First-principles data

Within GGA-PBEsol, 4-atom Ir cluster on α-SiO2(101) (cristobalite) with a surface F density of 4.9 nm⁻² (lowest-energy isomer identified, without surface reaction) (remark: the same calculation in r2SCAN+rVV10 missed its lab check; rests on an intact structure that is metastable against reacting with the surface) is found to have an energy per atom relative to the bulk metal of 4.05 eV, a cohesive energy per atom of the adsorbed cluster, including its bonding to the surface, vs. free atoms (positive = bound) of 4.33 eV and a dissociation energy into adsorbed 2-atom and 2-atom clusters of 5.19 eV.
H⁺ dissociation from aqueous [NbOCl2(OH)2(H2O)]⁻ to form [NbOCl2(OH)3]²⁻ was studied in r²SCAN-D4/SMD//B3LYP-D4 with no outer waters and a literature proton hydration energy (remark: the same calculation in ωB97M-V/SMD missed its lab check; the method's mean absolute error on like measurements is 4.0 log units), where its dissociation constant (pKa, 25 °C) equals 6.9.
A Ga atom (neighbours O at 1.78, 1.89, 2.00 and 2.02 Å; nearest metal Ga at 2.83 Å; 1.67 Å from the defect) at an O vacancy (charge +1; the missing O was bonded to 1 In and 2 Ga; nearest metals Ga at 1.5 Å, Ga at 1.7 Å, In at 2.4 Å, In at 3.4 Å and In at 3.7 Å) in amorphous InGaZnO4 quenched at 270 K/ps was studied in LAK on r²SCAN geometries (remark: a learned potential made the glass; this form is never the stable one in HSE06), where its s contribution to the local spin moment in the PAW sphere equals 0.038 electrons, its p-electron spin moment of the atom within its PAW sphere equals 0.050 electrons and its d-orbital spin population in the atom's PAW sphere equals 0.013 electrons.
The reaction [C4H9S]* + MoOF4 → F* + [C4H9S]MoOF3* at a full inhibitor layer of butanethiol (bound by BuSH → C4H9S* + ½ H2; 5.9 per nm²) on bare Mo(110) (1.54 nm² cell, gas at 10 Pa) was studied in transition-state theory on rev-vdW-DF2//r²SCAN+rVV10 (remark: not checked against measurements; from a constrained structure, not a true saddle; the adsorbed precursor is ionized, so this holds only at about one per cell; the product can fall back, so it assumes a further step that takes 1 s; the top may be a constrained point on the way into the layer; with estimated vibrations), where its log10 of net reaction events per site per second at 250 °C, disregarding competing reactions equals -11.2, its log10 of net reaction events per site per second at 400 °C, disregarding competing reactions equals -11.7 and its log10 of net reaction events per site per second at 550 °C, disregarding competing reactions equals -12.0.
Within HSE06 ΔSCF on r²SCAN+rVV10 geometries, a surface O atom (bonded to Zr, and to Hf of the adsorbate; accepting an H bond from O; 0.4 Å above the adsorbate-free surface's top heavy atom) beside the adsorbed product of the step O-H* + Hf(NMe2)4 → O-Hf(NMe2)3* + HNMe2 on hydroxylated monoclinic ZrO2(-111), with 4.5 bridging OH per nm² (coverage 0.75 per nm²) (remark: its lab check passed, but had no case like this; the product may have lower forms) is found to have a binding energy Eb of the oxygen 1s level with respect to the vacuum level of the surface without adsorbates (calibrated to one measured line) of 534.42 eV and an O 1s CLS relative to the substrate component of -0.22 eV.
The reaction O-H* + Mo(NtBu)2(NMe2)2 → O-Mo(NtBu)(NHtBu)(NMe2)2* (Mo(NtBu)2(NMe2)2 = bis(tert-butylimido)bis(dimethylamido)molybdenum) on amorphous Al2O3 with 7.2×10¹⁴ OH/cm² (2.22 nm² supercell) was studied in r²SCAN+rVV10 (remark: this method missed its lab check on barriers; a lower path may exist; a proton moves first, over the path's highest saddle; includes a surface proton's move; one patch of a glass that a learned potential made; the slab has a lower form), where its energy barrier with respect to the adsorbed state equals 0.01 eV.
The band of the antisymmetric C-H stretch of CH3 bonded to C (6 modes per cell) at the reacting site after the step N-H* + Hf(NEtMe)4 → N-Hf(NEtMe)3* + HNEtMe on β-Si3N4(0001) with 6.0 NH2/nm² and 6.0 NH/nm² (cell area 1.5 nm²) was studied in r²SCAN+rVV10 (remark: such values missed their lab check in r2SCAN+rVV10; the product may have lower forms), where its harmonic band position averaged over modes with intensities as weights equals 3086 cm⁻¹, its anharmonic frequency (Morse estimate) equals 2956 cm⁻¹ and its vibrational wavenumber in the harmonic approximation with hydrogen exchanged for deuterium equals 2284 cm⁻¹.
Within optB88-vdW//r²SCAN+rVV10, the reaction [C2H3O2]* + Ru(chd)(CO)3 → [C2H3O2]Ru(chd)(CO)2* + CO (Ru(chd)(CO)3 = tricarbonyl(1,3-cyclohexadiene)ruthenium) at a full inhibitor layer of acetic acid (bound by AcOH → C2H3O2* + ½ H2; 7.6 per nm²) on clean (0001) facet of Ru (1.57 nm² supercell) (remark: not checked against measurements) is found to have a ΔE_rxn (separated reactants → adsorbed products) of 1.12 eV and a reaction energy including product desorption, relative to the separated reactants of 1.31 eV.
Within HSE06 on r²SCAN+rVV10 geometries, the polar o-phase of HfO2 (Pca2₁) (film orientation (001), -3% biaxial strain, lowest unconstrained path located for switching 32 formula units) is found to have a calculated band gap (at the transition state) of 6.10 eV.
the gas-phase dissociative ionization e⁻ + WOF2 → WF2 + O⁺ + 2 e⁻ was studied in PBE0-D3(BJ)//ωB97X-D3(BJ) (remark: not checked against measurements; a ground state's spin is unsure), where its thermochemical threshold Eth(0 K) equals 21.23 eV.
the gas-phase ligand exchange Rh(CH2CHCH2)(CO)2 + Al(CH3)3 → Rh(CH3)(CO)2 + Al(CH2CHCH2)(CH3)2 was studied in transition-state theory with Eckart tunneling on r²SCAN-D4//ωB97X-D3(BJ) (remark: not checked against measurements; in ωB97M-V at 300 °C it's limited by the products' separation, so only an upper bound), where its log10 of the bimolecular rate constant in cm³/(molecule·s) at 100 °C (high-pressure limit) equals -29.2, its log10 of the bimolecular rate constant in cm³/(molecule·s) at 200 °C (high-pressure limit) equals -24.7, its log10 of the bimolecular rate constant in cm³/(molecule·s) at 300 °C (high-pressure limit) equals -21.7 and its log10 of the bimolecular rate constant in cm³/(molecule·s) at 400 °C (high-pressure limit) equals -19.6.
Within ωB97M-V//ωB97X-D3(BJ), gaseous Zn(NEt2) (name: (diethylamido)zinc) is found to have a N 2p character of the orbital vacated on vertical ionization of 76 %, a H 1s character of the orbital vacated on vertical ionization of 18 % and an rms radius of the orbital vacated by ionization without geometry relaxation of 1.5 angstrom.
Al_Ni in cubic nickel monoaluminide (space group Pm-3m) was studied in r²SCAN, where its relaxation volume in a 108-site supercell equals 6.6 Å^3 and its Bader charge of the Al antisite atom equals 0.00 e.
SiH2I2* ⟶ SiH2I* + I* at the Si-terminated (011) facet of RhSi (MnP structure type, lattice constants b < a < c) was studied in rev-vdW-DF2 (remark: not checked against measurements), where its reaction energy with each species adsorbed separately equals -1.65 eV.
The etch step (*Si)2(*SiF)SiF + HF(g) → (*Si)2SiF2 + *SiHF (HF breaking the Si-Si dimer bond) on mono-F-terminated Si(100)-(2×1) (one F bonded to each dimer atom) (1.18 nm² surface cell) was studied in RPBE//r²SCAN+rVV10 (remark: r2SCAN+rVV10 missed its lab check on barriers), where its reaction barrier with respect to the adsorbed reactant equals 1.43 eV, its ΔETS (relative to the separated reactants) equals 1.50 eV, its transition-state energy relative to the final state, ETS − EFS equals 2.40 eV and its max_(i<j) (Ej − Ei) along the reaction path equals 1.50 eV.
gas-phase negative ion formation via e⁻ + GeFCl2 → GeFCl + Cl⁻ was studied in r²SCAN-D4//ωB97X-D3(BJ) (remark: not checked against measurements), where its thermochemical threshold Eth(0 K) equals -1.56 eV.
Cu_C in 4H-carborundum (2a site, 4-fold coordinated by Si, average neighbour distance 1.89 Å, at the chemical potentials giving the lowest formation energy, μ_Cu = -0.1 eV and μ_C = -0.59 eV referenced to the elements) was studied in r²SCAN with HSE06 band edges (remark: an unsure finite-size correction; not checked against measurements), where its E_f(q = +3, EF = E_VBM) equals 1.68 eV and its E_f(q = -3, EF = E_VBM) equals 15.64 eV.
Within r²SCAN+rVV10, w-Al0.75Sc0.25N:Ga with Ga at 16.7% of cation sites (-1% biaxially strained (0001) film, disorder represented by a single Al28Sc12Ga8N48 SQS, concerted polarization flip through the flat-layered hexagonal structure) is found to have a transition-state volume per cation of 20.43 Å^3, a c/a ratio at the transition state of 1.446 and a calculated band gap (at the transition state) of 2.27 eV.